Computed values

* ZrCo2P2 (P-3m1): MACE-MPA-0 (machine-learned potential) bulk modulus 152 GPa
* ZrAuAl (F-43m): DFT (PBEsol) bulk modulus 129 GPa
* SrMg4SO4 (C2/m): DFT (PBEsol) bulk modulus 92 GPa
* IrNiCu4 (P4/mmm): SevenNet-l3i5 (machine-learned potential) bulk modulus 178 GPa
* ScZrRuCu (F-43m): DFT (PBEsol) bulk modulus 146 GPa
* Pt2Pd3 (I4/mmm): DFT (PBEsol) bulk modulus 238 GPa
* BaSnAs (P21/m): SevenNet-0 (machine-learned potential) bulk modulus 34 GPa
* La5YIn2N2 (I4/mmm): SevenNet-0 (machine-learned potential) bulk modulus 71 GPa
* HfMoNi6 (P-6m2): hybrid DFT (HSE06) bulk modulus 222 GPa
* KSbF6 (Fm-3m): DFT (PBEsol) bulk modulus 16 GPa
* YSc2InN4 (I4/mmm): DFT (PBEsol) bulk modulus 189 GPa
* ZnSiO3 (Amm2): DFT (PBEsol) bulk modulus 109 GPa; vs measured: ZnSiO3 (ilmenite): bulk modulus 216 GPa (K' assumed 4, static compression XRD)
* RhGaBr6 (C2): rVV10 bulk modulus 23 GPa
* HfRuC (P-62m): PET-OMAD-S (machine-learned potential) bulk modulus 269 GPa
* Pt3Pd6TlCd2 (C2/m): MACE-MPA-0 (machine-learned potential) bulk modulus 134 GPa
* Y4InZn (P4/mmm): hybrid DFT (HSE06) bulk modulus 52 GPa
* AgAuBr4 (C2/c): rVV10 bulk modulus 24 GPa
* SrYScTe4 (P2/m): GAM bulk modulus 28 GPa
* Zn2SiO4 (I-42m): vdW-DF bulk modulus 95 GPa
* IrPt2Al2 (P-3m1): DFT (PBEsol) bulk modulus 203 GPa
* PtSe6Br2 (P-1): rVV10 bulk modulus 23 GPa
* BaPt3Cu2 (P6/mmm): PET-OMat-S (machine-learned potential) bulk modulus 118 GPa
* SrMg2Au (Cmcm): DFT (PBEsol) bulk modulus 40 GPa
* PdAuIn2 (P4/mmm): PET-OMat-S (machine-learned potential) bulk modulus 95 GPa
* HgZnS2 (P3m1): PET-OMAD-S (machine-learned potential) bulk modulus 65 GPa
* Ti3TeSe5 (P31m): HSE06+D3(BJ) bulk modulus 43 GPa
* K2HfF4Cl2 (C2/m): PET-MAD-S 1.6 (machine-learned potential) bulk modulus 22 GPa
* ScAg2InO4 (P-3m1): DFT (PBEsol) bulk modulus 131 GPa
* La2TeSeS (P2/m): HSE06+D3(BJ) bulk modulus 35 GPa
* Sr3MgO (Pm-3m): vdW-DF bulk modulus 35 GPa
* Sc4SnO8 (C2/m): rigid-ion Morse (force field) (remark: doubtful: it relaxed to a cell whose proportions differ from the given one's by over 8%) bulk modulus 129 GPa
* PtRuCuAl3 (Pmm2): DFT (PBEsol) bulk modulus 143 GPa